| Crystal | Symmetry | Method | Remark | Direction-averaged hole mass mh (harmonic mean) [m₀] |
|---|---|---|---|---|
| K4SeTe | R-3m | PBEsol+D3(BJ) | doubtful | 2.428 |
| Li3AgH4F8 | #166 | PBEsol | doubtful | 6.707 |